DFT results

hexagonal perovskite Ba5Nb4O15, Re substituting for Nb (6-fold site), 1 in 4 by GGA-PBEsol (remark: doubtful: the moment doesn't fit the electron count, so bands are partly filled on this k-mesh) → net spin moment of the cell 1.6 μB, largest spin moment on one atom 0.693 μB
AcOCl (space group P4/nmm), neutral Cl vacancy, 24-atom cell by mBJ → net spin moment of the cell 1 μB, largest spin moment on one atom 0.023 μB
YBr3 (yttrium(III) bromide), neutral Y vacancy in a sheet, 32-atom cell by r2SCAN+rVV10 → net spin moment of the cell 3 μB, largest spin moment on one atom 0.428 μB
sodium lithium rhodium hydride Na2LiRhH6 (space group Fm-3m), Mg substituting for Li, 1 in 4 by DD-r2SCANH (remark: doubtful) → net spin moment of the cell 0.500 μB, largest spin moment on one atom 0.079 μB